DFT results

orthorhombic Sr2RhPtZn in Imm2 | r²SCAN | Vzz at the Pt nucleus -35.0 ×10²¹ V/m² | asymmetry parameter η of the Pt EFG tensor 0.72
orthorhombic Ta2PtCu in Pmm2 | r²SCAN | Vzz at the Pt nucleus -9.25 ×10²¹ V/m² | asymmetry parameter η of the Pt EFG tensor 0.42
cubic Ba2ScGeO6 in Fm-3m | r²SCAN | spin stiffness D 702 meV Å² | exchange stiffness 2.1 pJ/m
orthorhombic Li3RhH4 in Cmcm, at a temperature of 300 K | r²SCAN | heat-capacity-weighted anharmonic linewidth (% of frequency) 6.9
SiGe(001)/Au2Bi interface | r2SCAN with HSE06 band edges (remark: this method failed its lab check) | p-type barrier height 0.23 eV
Ba2MnTe2F2 in P-4m2 | r2SCAN + spin-orbit coupling | anisotropy constant K -0.023 MJ/m³ | MCA energy -0.027 meV per magnetic atom
amorphous O71.43Ta28.57, Ag interstitial, average over sites | HSE06 (remark: this method missed its lab check; a learned potential made the glass; often inside a band) | vertical CTL (+1 → +2) vs. VBM -0.09 eV | Ec − E_vert(+1→+2) 4.97 eV
2H-GeSi | r²SCAN | largest component of the Pockels tensor 0.07 pm/V | max. electro-optic FOM (n³r) 3.31 pm/V | maximum n³r/ε with ε along the applied field 0.25 pm/V
monoclinic TlCuPO4 in C2/c | r²SCAN | Tl RMS displacement per axis at 0 K 0.044 Å | Cu RMS displacement per axis at 0 K 0.043 Å | P RMS displacement per axis at 0 K 0.043 Å | O RMS displacement per axis at 0 K 0.062 Å
orthorhombic Cr2Co3Ir3 in Amm2 | r2SCAN + spin-orbit coupling | anisotropy constant K 7.75 MJ/m³ | MCA energy 0.99 meV per magnetic atom
amorphous Nb28.57O71.43, Ni interstitial, average over sites | r²SCAN (remark: the same calculation in HSE06 failed its lab check; a learned potential made the glass) | (3+/4+) CTL above the VBM 0.44 eV
tetragonal Rb2MgCrF6 in I4/mmm | r2SCAN+U | ab-plane hole mass 42 m0 | effective mass of holes in the c direction 15 m0
Mg5Pd4Al in P4/mmm | r²SCAN | universal anisotropy index (5G_V/GR + KV/KR − 6) 4.7
orthorhombic Ho2UO6 in Immm | r²SCAN (remark: 4f levels left out) | formation energy with SOC -3.805 eV per atom
Cu2O(110) on top of CoCr2O4(110) | r2SCAN+rVV10 | work per unit area to separate the interface into two free surfaces 1.37 J m-2 | interfacial dipole shift 0.00 eV
monoclinic La8CoAu2 in C2/m | r²SCAN | Au quadrupolar coupling constant CQ (absolute value) 256 MHz | highest pure quadrupole resonance frequency of gold 133 MHz
Pm-3m YZn(110) on Fm-3m MgO(100) | r2SCAN+rVV10 with HSE06 band edges (remark: this method failed a lab check: a barrier's change between two metals on one substrate) | n-type barrier height 2.16 eV
C14 TiZn2, Ti(2p) photoemission peak, reference: titanium, in space group 194 | r²SCAN | core-level ΔEb 0.00 eV | final-state screening contribution to the chemical shift -0.11 eV
orthorhombic MgRhAuZn in Pmmm, gold-197 Mössbauer spectra | r²SCAN | Au Mössbauer ΔEQ 3.23 mm/s | Vzz at the Au nucleus 30.4 ×10²¹ V/m² | asymmetry parameter η of the Au EFG tensor 0.10
triclinic Y3RhAu in P-1 | r²SCAN | Vzz at the Au nucleus -6.59 ×10²¹ V/m² | asymmetry parameter η of the Au EFG tensor 0.69 | Au quadrupolar coupling constant CQ (absolute value) 87.1 MHz | highest pure quadrupole resonance frequency of gold 46.9 MHz
monoclinic CrPd8Pt2 in C2/m | r²SCAN | asymmetry parameter η of the Cr EFG tensor 0.04 | Vzz at the Pt nucleus -3.01 ×10²¹ V/m² | asymmetry parameter η of the Pt EFG tensor 0.06
Bi(0001)/Sr2TiO4(001) stack | r2SCAN+rVV10 | interlayer distance at the interface 2.61 Å
orthorhombic La3AuO in Cmcm | r2SCAN+rVV10 | Fermi-level DOS including spin-orbit effects 0.62 per eV per atom
tetragonal Hf3Fe2Au in P4/mmm | r2SCAN + spin-orbit coupling | orbital moment of Fe for a-axis magnetisation 0.039 μB